Relaxed structures from a DFT study of the reaction N-H* + N-Ga(NH2)2* → (N)2Ga(NH2)* + NH3 (condensation; following N-H* + GaMe3 → N-GaMe2* + CH4 and then N-GaMe2* + NH3 → N-GaMe(NH2)* + CH4 and then N-GaMe(NH2)* + NH3 → N-Ga(NH2)2* + CH4; the grafted Ga is bonded to one N and one NH2 of the surface) on AlN(10-10), with one NH2 on each top Al and one H on each top N

They can include metastable forms and reference structures, such as a clean host or a free molecule. Learned potentials proposed many of the starting structures, and made any amorphous part.

A slab (Al48C2GaH41N60), relaxed in r2SCAN+rVV10 with the first 72 atoms held:
152
Lattice="10.556 0 0 -4.6852 8.7729 0 0 0 30" pbc="T T F"
H 1.182 0.505 6
H 3.919 1.971 6
H 6.657 3.428 6
H -1.161 4.895 6
H 1.577 6.352 6
H 4.315 7.818 6
H 2.739 0.37 6.476
H 5.476 1.83 6.475
H 8.215 3.294 6.476
H 0.396 4.754 6.475
H 3.135 6.218 6.476
H 5.872 7.679 6.476
N 1.778 0.233 6.77
N 4.515 1.695 6.77
N 7.253 3.156 6.771
N -0.566 4.62 6.77
N 2.173 6.081 6.771
N 4.91 7.544 6.77
H 8.093 1.277 7.665
H 0.274 2.738 7.665
H 3.012 4.201 7.665
H 5.75 5.662 7.665
H -2.068 7.125 7.665
H 0.67 8.586 7.665
Al 1.391 0.721 8.49
Al 4.128 2.183 8.49
Al 6.866 3.645 8.49
Al -0.952 5.107 8.49
Al 1.786 6.569 8.49
Al 4.524 8.031 8.49
N 8.298 0.921 8.607
N 0.48 2.384 8.607
N 3.218 3.846 8.607
N 5.956 5.308 8.607
N -1.863 6.77 8.607
N 0.875 8.232 8.607
N 3.023 0.95 9.423
N 5.761 2.412 9.423
N -2.057 3.875 9.423
N 0.681 5.337 9.423
N 3.418 6.799 9.423
N -4.4 8.261 9.423
Al 6.633 0.752 9.457
Al 9.371 2.214 9.457
Al 1.553 3.676 9.457
Al 4.29 5.138 9.457
Al 7.028 6.6 9.457
Al -0.79 8.062 9.457
Al 0.003 0.001 11.213
N 6.924 0.212 11.232
Al 2.741 1.463 11.213
N -0.894 1.674 11.232
Al 5.479 2.925 11.213
N 1.843 3.136 11.232
Al -2.339 4.387 11.213
N 4.581 4.598 11.232
Al 0.398 5.849 11.213
N -3.237 6.06 11.232
Al 3.136 7.311 11.213
N -0.499 7.522 11.232
Al 5.278 0.001 12.131
N 1.648 0.213 12.116
Al 8.016 1.463 12.131
N 4.386 1.676 12.116
Al 0.198 2.925 12.131
N 7.124 3.138 12.116
Al 2.936 4.387 12.131
N -0.694 4.6 12.116
Al 5.673 5.849 12.131
N 2.043 6.062 12.116
Al -2.145 7.311 12.131
N 4.781 7.524 12.116
Al 1.377 0.735 13.909
N 8.293 0.945 13.921
Al 4.109 2.193 13.912
N 0.476 2.405 13.917
Al 6.84 3.653 13.909
N 3.214 3.866 13.92
Al -0.974 5.118 13.903
N 5.952 5.329 13.917
Al 1.766 6.579 13.902
N -1.868 6.793 13.921
Al 4.504 8.044 13.903
N 0.871 8.254 13.92
Al 6.644 0.736 14.821
N 3.018 0.949 14.822
Al -1.168 2.196 14.817
N 5.749 2.407 14.822
Al 1.569 3.647 14.819
N 8.488 3.866 14.799
Al 4.311 5.112 14.819
N 0.675 5.325 14.794
Al 7.04 6.58 14.817
N 3.416 6.789 14.794
Al -0.777 8.048 14.821
N -4.403 8.257 14.799
Al -0.007 0.032 16.568
N 6.923 0.224 16.608
Al 2.776 1.481 16.625
N -0.879 1.689 16.61
Al 5.442 2.904 16.624
N 1.851 3.123 16.612
Al 8.193 4.411 16.568
N 4.59 4.587 16.612
Al 0.382 5.879 16.563
N 7.301 6.058 16.61
Al 3.117 7.34 16.562
N -0.506 7.531 16.607
N 1.657 0.19 17.43
N 7.136 3.117 17.431
N -0.697 4.594 17.4
N 2.06 6.028 17.389
N 4.784 7.522 17.4
Al 8.042 1.436 17.529
Al 0.208 2.941 17.535
Al 2.943 4.374 17.488
Al 5.656 5.851 17.535
Al -2.136 7.276 17.529
Al 0.599 8.763 17.541
N 4.394 1.66 17.552
H -0.872 4.998 18.334
H 1.84 6.439 18.31
H 4.547 7.892 18.334
H 1.495 0.464 18.4
H 6.999 3.402 18.401
N 8.411 0.888 19.236
N -1.883 6.664 19.236
N 0.956 8.106 19.202
N 0.429 2.743 19.333
N 3.208 3.885 19.276
N 5.695 5.562 19.334
Ga 4.159 2.103 19.505
H 9.286 1.272 19.581
H -2.691 6.157 19.585
H 2.3 3.812 19.735
H 3.783 4.598 19.727
H 0.329 7.536 19.747
H 1.788 8.307 19.733
H 0.973 2.073 19.854
H 5.964 4.742 19.857
H 7.734 1.016 19.976
H -0.233 3.172 19.967
H 5.705 6.353 19.963
H -1.603 7.294 19.974
H 2.125 0.443 20.247
H 6.667 2.878 20.248
C 2.95 1.021 20.667
C 5.73 2.508 20.667
H 3.58 0.315 21.214
H 5.97 1.59 21.21
H 2.528 1.704 21.413
H 5.394 3.233 21.416

A slab (Al48C2GaH41N60), relaxed in r2SCAN+rVV10 with the first 72 atoms held:
152
Lattice="10.556 0 0 -4.6852 8.7729 0 0 0 30" pbc="T T F"
H 1.182 0.505 6
H 3.919 1.971 6
H 6.657 3.428 6
H -1.161 4.895 6
H 1.577 6.352 6
H 4.315 7.818 6
H 2.739 0.37 6.476
H 5.476 1.83 6.475
H 8.215 3.294 6.476
H 0.396 4.754 6.476
H 3.135 6.218 6.476
H 5.872 7.679 6.476
N 1.778 0.233 6.77
N 4.515 1.695 6.77
N 7.253 3.156 6.771
N -0.566 4.62 6.77
N 2.173 6.081 6.771
N 4.91 7.544 6.77
H 8.093 1.277 7.665
H 0.274 2.738 7.665
H 3.012 4.201 7.665
H 5.75 5.662 7.665
H -2.068 7.125 7.665
H 0.67 8.586 7.665
Al 1.391 0.721 8.49
Al 4.128 2.183 8.49
Al 6.866 3.645 8.49
Al -0.952 5.107 8.49
Al 1.786 6.569 8.49
Al 4.524 8.031 8.49
N 8.298 0.921 8.607
N 0.48 2.384 8.607
N 3.218 3.846 8.607
N 5.956 5.308 8.607
N -1.863 6.77 8.607
N 0.875 8.232 8.607
N 3.023 0.95 9.423
N 5.761 2.412 9.423
N -2.057 3.875 9.423
N 0.681 5.337 9.423
N 3.418 6.799 9.423
N -4.4 8.261 9.423
Al 6.633 0.752 9.457
Al 9.371 2.214 9.457
Al 1.553 3.676 9.457
Al 4.29 5.138 9.457
Al 7.028 6.6 9.457
Al -0.79 8.062 9.457
Al 0.003 0.001 11.213
N 6.924 0.212 11.232
Al 2.741 1.463 11.213
N -0.894 1.674 11.232
Al 5.479 2.925 11.213
N 1.843 3.136 11.232
Al -2.339 4.387 11.213
N 4.581 4.598 11.232
Al 0.398 5.849 11.213
N -3.237 6.06 11.232
Al 3.136 7.311 11.213
N -0.499 7.522 11.232
Al 5.278 0.001 12.131
N 1.648 0.213 12.116
Al 8.016 1.463 12.131
N 4.386 1.676 12.116
Al 0.198 2.925 12.131
N 7.124 3.138 12.116
Al 2.936 4.387 12.131
N -0.694 4.6 12.116
Al 5.673 5.849 12.131
N 2.043 6.062 12.116
Al -2.145 7.311 12.131
N 4.781 7.524 12.116
Al 1.369 0.731 13.907
N 8.294 0.944 13.921
Al 4.105 2.193 13.904
N 0.477 2.406 13.919
Al 6.844 3.657 13.903
N 3.213 3.869 13.92
Al -0.971 5.122 13.905
N 5.951 5.332 13.92
Al 1.764 6.581 13.908
N -1.866 6.795 13.919
Al 4.501 8.043 13.907
N 0.872 8.254 13.921
Al 6.648 0.728 14.823
N 3.012 0.943 14.803
Al -1.168 2.195 14.816
N 5.753 2.403 14.797
Al 1.568 3.657 14.823
N -2.063 3.868 14.799
Al 4.304 5.121 14.82
N 0.673 5.331 14.808
Al -3.511 6.584 14.819
N 3.41 6.795 14.814
Al -0.772 8.043 14.828
N 6.143 8.256 14.812
Al -0.012 0.023 16.589
N 6.939 0.215 16.618
Al 2.725 1.484 16.579
N -0.893 1.681 16.611
Al 5.451 2.949 16.565
N 1.844 3.143 16.611
Al -2.354 4.418 16.568
N 4.581 4.611 16.608
Al 0.382 5.874 16.587
N -3.229 6.074 16.605
Al 3.117 7.325 16.594
N -0.488 7.532 16.613
N 1.653 0.192 17.434
N 4.39 1.659 17.409
N 7.12 3.128 17.405
N -0.694 4.576 17.429
N 2.044 6.04 17.449
Al 8.016 1.475 17.5
Al 0.215 2.916 17.543
Al 5.702 5.823 17.539
Al -2.119 7.3 17.547
N 4.786 7.504 17.456
Al 2.952 4.369 17.552
Al 0.62 8.765 17.58
H 6.881 3.51 18.333
H 1.453 0.541 18.38
H 4.19 2.002 18.358
H -0.909 4.944 18.366
H 1.832 6.412 18.386
H 4.627 7.757 18.434
N 6.121 5.28 19.232
N 8.304 1.207 19.342
N 0.561 2.396 19.266
N 3.32 3.831 19.258
N -1.748 6.769 19.258
N 0.94 8.366 19.306
H 7.08 5.453 19.518
H 9.29 1.046 19.553
H 1.531 2.506 19.552
H 4.281 3.934 19.567
H -0.792 6.954 19.555
H 8.096 2.08 19.826
H 0.131 8.617 19.871
H -0.002 2.728 20.039
H 2.737 4.132 20.027
H 5.526 5.49 20.022
H 3.609 6.425 20.001
H -2.351 7.025 20.029
Ga 2.41 8.701 20.471
C 3.581 7.141 20.826
H 4.607 7.438 21.063
H 6.141 2.036 21.609
H 3.196 6.6 21.695
C 6.58 1.103 21.977
H 5.835 0.631 22.622
H 7.434 1.362 22.61

A slab (Al48C2GaH41N60), relaxed in r2SCAN+rVV10 with the first 72 atoms held:
152
Lattice="10.556 0 0 -4.6852 8.7729 0 0 0 30" pbc="T T F"
H 1.182 0.505 6
H 3.92 1.971 6
H 6.657 3.428 6
H -1.161 4.895 6
H 1.577 6.352 6
H 4.315 7.818 6
H 2.739 0.37 6.476
H 5.476 1.83 6.475
H 8.215 3.294 6.476
H 0.396 4.754 6.476
H 3.135 6.218 6.476
H 5.872 7.679 6.476
N 1.778 0.233 6.77
N 4.515 1.695 6.77
N 7.253 3.156 6.77
N -0.566 4.62 6.77
N 2.173 6.081 6.771
N 4.91 7.544 6.77
H 8.093 1.277 7.665
H 0.274 2.738 7.665
H 3.012 4.201 7.665
H 5.75 5.662 7.665
H -2.068 7.125 7.665
H 0.67 8.586 7.665
Al 1.391 0.721 8.49
Al 4.128 2.183 8.49
Al 6.866 3.645 8.49
Al -0.952 5.107 8.49
Al 1.786 6.569 8.49
Al 4.524 8.031 8.49
N 8.298 0.921 8.608
N 0.48 2.384 8.607
N 3.218 3.846 8.607
N 5.956 5.308 8.607
N -1.863 6.77 8.607
N 0.875 8.232 8.607
N 3.023 0.95 9.423
N 5.761 2.412 9.423
N -2.057 3.875 9.423
N 0.681 5.337 9.423
N 3.418 6.799 9.423
N -4.4 8.261 9.423
Al 6.633 0.752 9.457
Al 9.371 2.214 9.457
Al 1.553 3.676 9.457
Al 4.29 5.138 9.457
Al 7.028 6.6 9.457
Al -0.79 8.062 9.457
Al 0.003 0.001 11.213
N 6.924 0.212 11.232
Al 2.741 1.463 11.213
N -0.894 1.674 11.232
Al 5.479 2.925 11.213
N 1.844 3.136 11.232
Al -2.339 4.387 11.213
N 4.581 4.598 11.232
Al 0.398 5.849 11.213
N -3.237 6.06 11.232
Al 3.136 7.311 11.213
N -0.499 7.522 11.232
Al 5.278 0.001 12.131
N 1.648 0.214 12.116
Al 8.016 1.463 12.131
N 4.386 1.676 12.116
Al 0.198 2.925 12.131
N 7.124 3.138 12.116
Al 2.936 4.387 12.131
N -0.694 4.6 12.116
Al 5.673 5.849 12.131
N 2.043 6.062 12.116
Al -2.145 7.311 12.131
N 4.781 7.524 12.116
Al 1.369 0.732 13.903
N 8.294 0.943 13.917
Al 4.108 2.193 13.901
N 0.477 2.408 13.921
Al 6.846 3.658 13.903
N 3.213 3.869 13.92
Al -0.965 5.122 13.91
N 5.95 5.331 13.922
Al 1.766 6.578 13.914
N -1.866 6.791 13.917
Al 4.496 8.039 13.909
N 0.873 8.252 13.921
Al 6.655 0.726 14.82
N 3.019 0.939 14.795
Al -1.173 2.195 14.815
N 5.756 2.401 14.795
Al 1.567 3.662 14.823
N -2.06 3.871 14.797
Al 4.301 5.123 14.822
N 0.675 5.335 14.826
Al -3.511 6.583 14.817
N 3.405 6.795 14.824
Al -0.772 8.034 14.819
N 6.143 8.252 14.796
Al 10.537 0.025 16.565
N 6.934 0.208 16.617
Al 2.723 1.492 16.563
N 9.645 1.674 16.603
Al 5.457 2.953 16.562
N 1.842 3.149 16.611
Al -2.348 4.418 16.566
N 4.58 4.609 16.609
Al 0.431 5.864 16.631
N -3.22 6.074 16.607
Al 3.098 7.295 16.625
N -0.488 7.51 16.612
N 1.65 0.199 17.386
N 4.396 1.65 17.402
N 7.122 3.14 17.393
N -0.687 4.567 17.438
N 4.793 7.505 17.43
Al 8.006 1.477 17.533
Al 0.213 2.879 17.534
Al 2.942 4.389 17.549
Al 5.702 5.824 17.529
Al -2.132 7.328 17.532
Al 0.599 8.766 17.488
N 2.047 6.054 17.559
H 1.428 0.608 18.31
H 4.159 2.016 18.337
H 6.894 3.513 18.327
H -0.848 4.846 18.406
H 4.656 7.787 18.401
N 0.549 2.242 19.206
N 3.362 3.759 19.223
N 6.095 5.283 19.236
N 8.048 1.246 19.343
N -1.891 7.129 19.328
N 0.893 8.306 19.281
H 4.317 3.904 19.532
Ga 1.837 6.54 19.507
H 6.984 5.657 19.558
H 6.187 0.243 19.699
H 1.36 2.532 19.731
H -0.213 2.037 19.836
H -1.344 6.457 19.843
H -0.001 8.256 19.769
H 8.5 0.524 19.882
H 7.976 2.07 19.927
H 2.768 3.911 20.025
H 5.433 5.438 19.984
H -2.545 7.561 19.967
H -0.086 4.751 20.206
H 4.349 7.325 20.22
C 0.652 5.415 20.658
C 3.422 6.946 20.651
H 3.683 6.037 21.2
H 1.278 4.775 21.288
H 0.134 6.092 21.347
H 3.085 7.675 21.396

A slab (Al48C2GaH41N60), relaxed in r2SCAN+rVV10 with the first 72 atoms held:
152
Lattice="10.556 0 0 -4.6852 8.7729 0 0 0 27.5" pbc="T T F"
H 1.182 0.505 6
H 3.92 1.971 6
H 6.657 3.428 6
H -1.161 4.895 6
H 1.577 6.352 6
H 4.315 7.818 6
H 2.739 0.37 6.476
H 5.476 1.83 6.475
H 8.215 3.294 6.476
H 0.396 4.754 6.476
H 3.135 6.218 6.476
H 5.872 7.679 6.476
N 1.778 0.233 6.77
N 4.515 1.695 6.77
N 7.253 3.156 6.77
N -0.566 4.62 6.77
N 2.173 6.081 6.771
N 4.91 7.544 6.77
H 8.093 1.277 7.665
H 0.274 2.738 7.665
H 3.012 4.201 7.665
H 5.75 5.662 7.665
H -2.068 7.125 7.665
H 0.67 8.586 7.665
Al 1.391 0.721 8.49
Al 4.128 2.183 8.49
Al 6.866 3.645 8.49
Al -0.952 5.107 8.49
Al 1.786 6.569 8.49
Al 4.524 8.031 8.49
N 8.298 0.921 8.608
N 0.48 2.384 8.607
N 3.218 3.846 8.607
N 5.956 5.308 8.607
N -1.863 6.77 8.607
N 0.875 8.232 8.607
N 3.023 0.95 9.423
N 5.761 2.412 9.423
N -2.057 3.875 9.423
N 0.681 5.337 9.423
N 3.418 6.799 9.423
N -4.4 8.261 9.423
Al 6.633 0.752 9.457
Al 9.371 2.214 9.457
Al 1.553 3.676 9.457
Al 4.29 5.138 9.457
Al 7.028 6.6 9.457
Al -0.79 8.062 9.457
Al 0.003 0.001 11.213
N 6.924 0.212 11.232
Al 2.741 1.463 11.213
N -0.894 1.674 11.232
Al 5.479 2.925 11.213
N 1.844 3.136 11.232
Al -2.339 4.387 11.213
N 4.581 4.598 11.232
Al 0.398 5.849 11.213
N -3.237 6.06 11.232
Al 3.136 7.311 11.213
N -0.499 7.522 11.232
Al 5.278 0.001 12.131
N 1.648 0.214 12.116
Al 8.016 1.463 12.131
N 4.386 1.676 12.116
Al 0.198 2.925 12.131
N 7.124 3.138 12.116
Al 2.936 4.387 12.131
N -0.694 4.6 12.116
Al 5.673 5.849 12.131
N 2.043 6.062 12.116
Al -2.145 7.311 12.131
N 4.781 7.524 12.116
Al 1.369 0.732 13.903
N 8.294 0.943 13.917
Al 4.108 2.193 13.901
N 0.477 2.408 13.921
Al 6.846 3.657 13.903
N 3.213 3.869 13.92
Al -0.965 5.122 13.91
N 5.949 5.331 13.921
Al 1.765 6.579 13.914
N -1.866 6.792 13.917
Al 4.496 8.039 13.909
N 0.873 8.253 13.921
Al 6.655 0.726 14.82
N 3.019 0.94 14.795
Al -1.173 2.195 14.815
N 5.756 2.401 14.795
Al 1.567 3.662 14.823
N -2.06 3.871 14.797
Al 4.301 5.123 14.822
N 0.675 5.335 14.826
Al -3.511 6.583 14.817
N 3.405 6.795 14.824
Al -0.772 8.034 14.819
N 6.144 8.252 14.796
Al 10.537 0.026 16.565
N 6.934 0.208 16.617
Al 2.723 1.493 16.563
N 9.645 1.674 16.603
Al 5.457 2.953 16.562
N 1.842 3.15 16.611
Al -2.349 4.418 16.566
N 4.58 4.61 16.609
Al 0.431 5.864 16.631
N -3.22 6.074 16.607
Al 3.098 7.296 16.626
N -0.488 7.511 16.612
N 1.65 0.2 17.386
N 4.396 1.651 17.403
N 7.121 3.14 17.394
N -0.688 4.567 17.438
N 4.793 7.505 17.43
Al 8.006 1.477 17.532
Al 0.213 2.88 17.533
Al 2.941 4.39 17.548
Al 5.702 5.825 17.529
Al -2.132 7.329 17.532
Al 0.598 8.766 17.489
N 2.047 6.055 17.559
H 1.427 0.609 18.31
H 4.158 2.017 18.337
H 6.893 3.514 18.327
H -0.85 4.846 18.406
H 4.656 7.787 18.401
N 0.549 2.243 19.206
N 3.363 3.759 19.223
N 6.096 5.284 19.235
N 8.049 1.247 19.342
N -1.89 7.127 19.327
N 0.896 8.309 19.281
H 4.318 3.907 19.53
Ga 1.837 6.54 19.508
H 6.987 5.656 19.555
H 6.196 0.244 19.693
H 1.36 2.533 19.731
H -0.213 2.038 19.836
H -1.334 6.462 19.84
H 0.006 8.264 19.775
H 8.505 0.526 19.881
H 7.978 2.07 19.926
H 2.769 3.911 20.025
H 5.437 5.44 19.985
H -2.541 7.559 19.969
H -0.084 4.751 20.207
H 4.351 7.322 20.219
C 0.652 5.416 20.659
C 3.422 6.945 20.651
H 3.682 6.036 21.201
H 1.279 4.778 21.288
H 0.132 6.092 21.347
H 3.087 7.676 21.395

A slab (Al48CGaH40N61), relaxed in r2SCAN+rVV10 with the first 72 atoms held:
151
Lattice="10.556 0 0 -4.6852 8.7729 0 0 0 27.5" pbc="T T F"
H 1.182 0.505 6
H 3.92 1.971 6
H 6.657 3.428 6
H -1.161 4.895 6
H 1.577 6.352 6
H 4.315 7.818 6
H 2.739 0.37 6.476
H 5.476 1.83 6.475
H 8.215 3.294 6.476
H 0.396 4.754 6.476
H 3.135 6.218 6.476
H 5.872 7.679 6.476
N 1.778 0.233 6.77
N 4.515 1.695 6.77
N 7.253 3.156 6.77
N -0.566 4.62 6.77
N 2.173 6.081 6.771
N 4.91 7.544 6.77
H 8.093 1.277 7.665
H 0.274 2.738 7.665
H 3.012 4.201 7.665
H 5.75 5.662 7.665
H -2.068 7.125 7.665
H 0.67 8.586 7.665
Al 1.391 0.721 8.49
Al 4.128 2.183 8.49
Al 6.866 3.645 8.49
Al -0.952 5.107 8.49
Al 1.786 6.569 8.49
Al 4.524 8.031 8.49
N 8.298 0.921 8.608
N 0.48 2.384 8.607
N 3.218 3.846 8.607
N 5.956 5.308 8.607
N -1.863 6.77 8.607
N 0.875 8.232 8.607
N 3.023 0.95 9.423
N 5.761 2.412 9.423
N -2.057 3.875 9.423
N 0.681 5.337 9.423
N 3.418 6.799 9.423
N -4.4 8.261 9.423
Al 6.633 0.752 9.457
Al 9.371 2.214 9.457
Al 1.553 3.676 9.457
Al 4.29 5.138 9.457
Al 7.028 6.6 9.457
Al -0.79 8.062 9.457
Al 0.003 0.001 11.213
N 6.924 0.212 11.232
Al 2.741 1.463 11.213
N -0.894 1.674 11.232
Al 5.479 2.925 11.213
N 1.844 3.136 11.232
Al -2.339 4.387 11.213
N 4.581 4.598 11.232
Al 0.398 5.849 11.213
N -3.237 6.06 11.232
Al 3.136 7.311 11.213
N -0.499 7.522 11.232
Al 5.278 0.001 12.131
N 1.648 0.214 12.116
Al 8.016 1.463 12.131
N 4.386 1.676 12.116
Al 0.198 2.925 12.131
N 7.124 3.138 12.116
Al 2.936 4.387 12.131
N -0.694 4.6 12.116
Al 5.673 5.849 12.131
N 2.043 6.062 12.116
Al -2.145 7.311 12.131
N 4.781 7.524 12.116
Al 1.368 0.732 13.905
N 8.295 0.943 13.917
Al 4.109 2.193 13.901
N 0.476 2.407 13.921
Al 6.848 3.657 13.903
N 3.213 3.868 13.92
Al -0.966 5.122 13.907
N 5.95 5.331 13.921
Al 1.767 6.58 13.912
N -1.867 6.792 13.917
Al 4.498 8.04 13.91
N 0.871 8.252 13.921
Al 6.655 0.724 14.819
N 3.019 0.939 14.797
Al 9.384 2.192 14.819
N 5.757 2.4 14.792
Al 1.566 3.66 14.822
N -2.057 3.871 14.796
Al 4.3 5.123 14.821
N 0.675 5.335 14.822
Al -3.514 6.585 14.816
N 3.407 6.794 14.821
Al -0.774 8.034 14.82
N 6.144 8.254 14.803
Al 10.532 0.02 16.58
N 6.933 0.198 16.612
Al 2.724 1.492 16.563
N 9.646 1.671 16.61
Al 5.461 2.954 16.557
N 1.836 3.142 16.61
Al -2.348 4.421 16.563
N 4.574 4.605 16.607
Al 0.43 5.87 16.619
N -3.225 6.076 16.606
Al 3.112 7.294 16.626
N -0.497 7.513 16.617
N 1.648 0.211 17.402
N 4.399 1.653 17.401
N 7.132 3.133 17.378
N -0.686 4.58 17.435
N 4.803 7.496 17.444
Al 7.998 1.464 17.541
Al 0.203 2.888 17.533
Al 2.934 4.378 17.543
Al 5.699 5.813 17.53
N 2.048 6.05 17.544
Al -2.146 7.324 17.536
Al 0.6 8.768 17.485
H 1.467 0.606 18.336
H 4.229 2.05 18.337
H 6.925 3.514 18.311
H -0.852 4.851 18.404
H 4.615 7.747 18.423
N 0.433 2.266 19.242
N 3.23 3.69 19.225
N 5.95 5.211 19.228
N 8.015 1.154 19.328
N -1.973 7.137 19.344
N 0.841 8.279 19.28
H 2.571 2.984 19.536
Ga 1.787 6.52 19.46
H -0.351 1.699 19.556
H 6.104 0.218 19.733
H 5.411 4.473 19.659
H -0.072 8.191 19.73
H 8.236 0.263 19.775
H 6.626 5.597 19.869
H -1.586 6.373 19.877
H -2.631 7.626 19.937
H 8.122 1.91 19.99
H 0.667 2.888 20.003
H 3.418 4.289 20.017
H 4.245 6.393 20.027
N 3.467 7.031 20.196
H -0.145 4.861 20.289
C 0.671 5.452 20.709
H 3.402 7.128 21.205
H 1.31 4.758 21.261
H 0.235 6.142 21.438

A slab (Al48CGaH40N61), relaxed in r2SCAN+rVV10 with the first 72 atoms held:
151
Lattice="10.556 0 0 -4.6852 8.7729 0 0 0 27.5" pbc="T T F"
H 1.182 0.505 6
H 3.92 1.971 6
H 6.657 3.428 6
H -1.161 4.895 6
H 1.577 6.352 6
H 4.315 7.818 6
H 2.739 0.37 6.476
H 5.476 1.83 6.475
H 8.215 3.294 6.476
H 0.396 4.754 6.476
H 3.135 6.218 6.476
H 5.872 7.679 6.476
N 1.778 0.233 6.77
N 4.515 1.695 6.77
N 7.253 3.156 6.77
N -0.566 4.62 6.77
N 2.173 6.081 6.771
N 4.91 7.544 6.77
H 8.093 1.277 7.665
H 0.274 2.738 7.665
H 3.012 4.201 7.665
H 5.75 5.662 7.665
H -2.068 7.125 7.665
H 0.67 8.586 7.665
Al 1.391 0.721 8.49
Al 4.128 2.183 8.49
Al 6.866 3.645 8.49
Al -0.952 5.107 8.49
Al 1.786 6.569 8.49
Al 4.524 8.031 8.49
N 8.298 0.921 8.608
N 0.48 2.384 8.607
N 3.218 3.846 8.607
N 5.956 5.308 8.607
N -1.863 6.77 8.607
N 0.875 8.232 8.607
N 3.023 0.95 9.423
N 5.761 2.412 9.423
N -2.057 3.875 9.423
N 0.681 5.337 9.423
N 3.418 6.799 9.423
N -4.4 8.261 9.423
Al 6.633 0.752 9.457
Al 9.371 2.214 9.457
Al 1.553 3.676 9.457
Al 4.29 5.138 9.457
Al 7.028 6.6 9.457
Al -0.79 8.062 9.457
Al 0.003 0.001 11.213
N 6.924 0.212 11.232
Al 2.741 1.463 11.213
N -0.894 1.674 11.232
Al 5.479 2.925 11.213
N 1.844 3.136 11.232
Al -2.339 4.387 11.213
N 4.581 4.598 11.232
Al 0.398 5.849 11.213
N -3.237 6.06 11.232
Al 3.136 7.311 11.213
N -0.499 7.522 11.232
Al 5.278 0.001 12.131
N 1.648 0.214 12.116
Al 8.016 1.463 12.131
N 4.386 1.676 12.116
Al 0.198 2.925 12.131
N 7.124 3.138 12.116
Al 2.936 4.387 12.131
N -0.694 4.6 12.116
Al 5.673 5.849 12.131
N 2.043 6.062 12.116
Al -2.145 7.311 12.131
N 4.781 7.524 12.116
Al 1.367 0.73 13.907
N 8.296 0.943 13.917
Al 4.109 2.193 13.903
N 0.476 2.407 13.921
Al 6.847 3.657 13.903
N 3.214 3.868 13.919
Al -0.968 5.12 13.908
N 5.952 5.332 13.92
Al 1.766 6.58 13.911
N -1.866 6.792 13.916
Al 4.498 8.04 13.911
N 0.872 8.253 13.92
Al 6.656 0.726 14.819
N 3.017 0.94 14.797
Al -1.17 2.191 14.82
N 5.758 2.401 14.796
Al 1.568 3.661 14.82
N -2.06 3.867 14.801
Al 4.302 5.125 14.818
N 0.674 5.333 14.817
Al -3.511 6.585 14.817
N 3.405 6.795 14.82
Al -0.774 8.035 14.816
N 6.142 8.254 14.81
Al 10.529 0.016 16.592
N 6.936 0.205 16.613
Al 2.721 1.491 16.566
N 9.65 1.673 16.613
Al 5.459 2.955 16.562
N 1.841 3.147 16.609
Al -2.349 4.417 16.568
N 4.584 4.611 16.601
Al 0.428 5.866 16.612
N -3.215 6.075 16.603
Al 3.105 7.294 16.624
N -0.489 7.513 16.608
N 1.648 0.204 17.406
N 4.399 1.646 17.397
N 7.125 3.137 17.406
N -0.685 4.576 17.43
N 4.788 7.494 17.447
Al 8.007 1.466 17.538
Al 0.212 2.89 17.53
Al 2.947 4.384 17.537
Al 5.705 5.827 17.522
N 2.041 6.047 17.536
Al -2.129 7.326 17.534
Al 0.601 8.763 17.482
H 1.48 0.603 18.341
H 4.194 2.044 18.323
H 6.889 3.48 18.347
H -0.853 4.856 18.397
H 4.602 7.677 18.444
N 0.501 2.297 19.236
N 3.34 3.841 19.231
N 6.076 5.286 19.239
N 8.059 1.16 19.335
N -1.868 7.12 19.326
N 0.904 8.296 19.273
H 7.029 5.525 19.503
Ga 1.786 6.493 19.459
H -0.285 1.794 19.635
H 4.26 3.995 19.625
H 6.239 0.217 19.663
H 8.451 0.332 19.768
H 2.805 3.219 19.815
H -1.264 6.484 19.822
H 0.023 8.287 19.783
H 8.137 1.938 19.976
H 0.847 2.918 19.952
H 5.496 5.712 19.952
H -2.587 7.43 19.966
H -0.147 4.809 20.308
N 3.443 6.995 20.288
C 0.661 5.427 20.702
H 3.79 6.15 20.733
H 3.219 7.607 21.07
H 1.332 4.76 21.249
H 0.229 6.116 21.435
